Computed values

Cu3 Ga4 Ge1 La2 [P-4m2] by DFT (r2SCAN) -> density 7.29 g/cm³
Fe1 Ta5 W4 [P4/mmm] by DFT (r2SCAN) -> density 17.2 g/cm³
Be1 Cs1 F3 [Pnma] by DFT (r2SCAN) -> density 3.62 g/cm³
Y3Ge2 [P4/mbm] by DFT (r2SCAN) -> density 5.59 g/cm³
tetragonal YOF [P4/nmm] by DFT (r2SCAN) (remark: elastically unstable) -> density 5.01 g/cm³ [expt.: YOF (phase not stated): density = 5.18 g/cm³]
orthorhombic Al2Mo3O12 by DFT (r2SCAN) -> density 3.42 g/cm³
CaYAl3O7 [Cmm2] by DFT (r2SCAN) -> density 3.59 g/cm³
Fe1 Ni2 [I41/amd] by DFT (r2SCAN) -> density 8.73 g/cm³ [expt.: Fe1 Ni2 (awaruite, Pm-3m): density = 8.1 g/cm³ (natural mineral, specific gravity, minor Co, S and SiO2)]
Ag1 K2 Se4 V1 [Fddd] by r2SCAN+rVV10 -> density 4.10 g/cm³
B1 Ni1 O3 [R-3c] by r2SCAN+U (remark: elastically unstable) -> density 4.64 g/cm³
Ag2 C1 O3 [P31c] by DFT (r2SCAN) -> density 5.96 g/cm³ [expt.: Ag2 C1 O3 (P21/m): density = 6077 kg/m³ (298 K)]
Ru1 V2 Zr2 [I4/mmm] by DFT (r2SCAN) -> density 7.42 g/cm³
Pu5 Si3 [I4/mcm] by DFT (r2SCAN) -> density 11.6 g/cm³ [expt.: density = 11.98 g/cm³ (tetragonal)]
K1 O3 P1 [Pnma] by DFT (r2SCAN) -> density 2.43 g/cm³ [expt.: K1 O3 P1 (phase not stated): density = 2.392 g/cm³]
Ag1 F6 Zn2 [P42/mnm] by DFT (r2SCAN) -> density 5.22 g/cm³
Ba2 O6 Sr1 U1 [R-3] by DFT (r2SCAN) -> density 6.63 g/cm³